Calculated properties

r²SCAN+D3(BJ) gives Bi<sub>4</sub>S<sub>4</sub>ICl<sub>3</sub> in Pm a mass per unit volume of 6.087 g cm⁻³, an avg. NN distance r<sub>NN</sub> of 2.727 Å, a cell length a of 8.190 Å, a b-axis length of 4.038 Å, a lattice constant c of 9.879 Å and a conventional unit cell angle β of 91.09 degrees.
PBE+D3(BJ) predicts that Sn4S5TeSe2 in Pm has a mass per unit volume of 5.193 g cm⁻³, an avg. NN distance r<sub>NN</sub> of 2.639 Å, a cell length a of 6.543 Å, a b-axis length of 3.719 Å, a lattice constant c of 12.10 Å and a conventional unit cell angle β of 90.29 degrees.
DFT-PBE predicts that Hf3VO8 in Cm has a mass per unit volume of 7.058 g cm⁻³, an avg. NN distance r<sub>NN</sub> of 1.940 Å, a cell length a of 12.98 Å, a b-axis length of 3.939 Å, a lattice constant c of 6.867 Å and a conventional unit cell angle β of 106.9 degrees.
DFT-r2SCAN predicts that Sr4MgZnN4 in Cmmm has a mass per unit volume of 4.200 g cm⁻³, an avg. NN distance r<sub>NN</sub> of 2.168 Å, a cell length a of 5.443 Å, a b-axis length of 13.25 Å, a lattice constant c of 5.439 Å and an average nearest-neighbor distance around Zn (CN = 2) of 1.841 Å.
DFT-r2SCAN gives Zr<sub>8</sub>SiCN<sub>6</sub> in C2/m a mass per unit volume of 6.751 g cm⁻³, an avg. NN distance r<sub>NN</sub> of 2.308 Å, a cell length a of 11.20 Å, a b-axis length of 6.570 Å, a lattice constant c of 7.966 Å and a conventional unit cell angle β of 134.2 degrees.
DFT-PBE gives AlSc<sub>3</sub>Y<sub>2</sub>N<sub>6</sub> in Pmmm a mass per unit volume of 4.771 g cm⁻³, an avg. NN distance r<sub>NN</sub> of 2.265 Å, a cell length a of 3.255 Å, a b-axis length of 4.638 Å, a lattice constant c of 9.770 Å and an average nearest-neighbor distance around Sc (CN = 6) of 2.308 Å.
DFT-PBEsol predicts that Pd<sub>8</sub>Ba<sub>4</sub>PN<sub>3</sub>Sb<sub>4</sub> in I4mm has a mass per unit volume of 7.715 g cm⁻³, an avg. NN distance r<sub>NN</sub> of 2.487 Å, a cell length a of 7.724 Å, a lattice constant c of 14.15 Å, an average nearest-neighbor distance around P (CN = 5) of 2.531 Å and an average nearest-neighbor distance around N (CN = 5) of 2.471 Å.
DFT-PBE gives Nb<sub>2</sub>TiHfGe<sub>8</sub> in C222 a mass per unit volume of 8.209 g cm⁻³, an avg. NN distance r<sub>NN</sub> of 2.664 Å, a cell length a of 8.777 Å, a b-axis length of 8.963 Å, a lattice constant c of 5.108 Å and an average nearest-neighbor distance around Ti (CN = 10) of 2.813 Å.
DFT-PBEsol gives Mg<sub>12</sub>As<sub>6</sub>BiP in R-3m a mass per unit volume of 3.394 g cm⁻³, an avg. NN distance r<sub>NN</sub> of 2.660 Å, a cell length a of 8.856 Å, a lattice constant c of 21.20 Å, an average nearest-neighbor distance around P (CN = 6) of 2.663 Å and an average nearest-neighbor distance around Bi (CN = 6) of 2.832 Å.
DFT-r2SCAN gives VNb<sub>4</sub>TaN<sub>6</sub> in P-6 a mass per unit volume of 8.578 g cm⁻³, an avg. NN distance r<sub>NN</sub> of 2.072 Å, a cell length a of 5.178 Å, a lattice constant c of 5.731 Å, an average nearest-neighbor distance around Ta (CN = 3) of 2.163 Å and an average nearest-neighbor distance around Nb (CN = 3) of 2.090 Å.
DFT-PBEsol predicts that Al2InGaO6 in R3 has a mass per unit volume of 5.727 g cm⁻³, an avg. NN distance r<sub>NN</sub> of 1.910 Å, a cell length a of 5.019 Å, a lattice constant c of 13.34 Å, an average nearest-neighbor distance around In (CN = 6) of 2.178 Å and an average nearest-neighbor distance around Al (CN = 6) of 1.935 Å.
DFT-PBE predicts that Ga<sub>3</sub>InCd<sub>2</sub>O<sub>8</sub> in R-3m has a mass per unit volume of 6.433 g cm⁻³, an avg. NN distance r<sub>NN</sub> of 2.070 Å, a cell length a of 6.208 Å, a lattice constant c of 15.71 Å, an average nearest-neighbor distance around In (CN = 6) of 2.187 Å and an average nearest-neighbor distance around Ga (CN = 6) of 2.046 Å.